Computed values

When an O atom (bonded to 2 In and 1 Ga; 3.42 Å from the defect) at an O vacancy (charge 0; the missing O was bonded to 1 In, 1 Ga and 1 Zn; nearest metals Ga at 1.6 Å, In at 2.4 Å, Zn at 2.5 Å, Zn at 2.8 Å and In at 3.0 Å) in a-InGaZnO₄ obtained at a quenching rate of 270 K ps⁻¹ is calculated with HSE06 on r2SCAN geometries (remark: such values missed their lab check; a learned potential made the glass; it may ionize in a larger cell), the quadrupole coupling C_Q of ¹⁷O is 5.71 MHz.